Calculated properties

- HfO2 (space group Pca21), Zr on Hf's site next to interstitial O, charge +1, spin 1/2, about C1 symmetry, nucleus: O with 2 Hf at 2.06 to 2.10 Å and 1 Zr at 2.18 Å, 3.4 Å from the atom with the most spin: PBEsol on HSE06 geometries (remark: this charge is never the stable one; the electron may be partly the host's own) ¹⁷O isotropic hyperfine coupling constant -3.76 MHz, anisotropic ¹⁷O hyperfine coupling constant b (A∥ = a + 2b) -5.37 MHz, ¹⁷O NQCC 1.60 MHz, Voronoi atomic spin population ρ 0.033 electrons
- monoclinic ZrO2 (space group P21/c), Mg on Zr's site next to Y on Zr's site, charge 0, spin 1/2, about C1 symmetry, nucleus: O with 3 Zr at 2.07 to 2.14 Å, 2.6 Å from the atom with the most spin: HSE ¹⁷O isotropic hyperfine coupling constant -6.60 MHz, anisotropic ¹⁷O hyperfine coupling constant b (A∥ = a + 2b) -6.44 MHz, ¹⁷O NQCC -0.93 MHz, asymmetry parameter η 0.59, Voronoi atomic spin population ρ 0.035 electrons, integrated s spin density inside the atomic PAW sphere 0.001 electrons
- θ-aluminum(III) oxide (space group C2/m, monoclinic), Mg<sub>Al</sub>-Ga<sub>Al</sub> associate, charge +1, spin 1, on the Al site with 4 O at a mean 1.77 Å and the Al site with 6 O at a mean 1.93 Å, about C1 symmetry, nucleus: O with 2 Al at 1.83 to 1.97 Å and 1 Mg at 2.10 Å, 3.18 Å from the atom with the most spin: DD-PBE0 on HSE06 geometries ¹⁷O isotropic hyperfine coupling constant -29.2 MHz, anisotropic ¹⁷O hyperfine coupling constant b (A∥ = a + 2b) -64.7 MHz, ¹⁷O NQCC -14.9 MHz, Voronoi atomic spin population ρ 0.862 electrons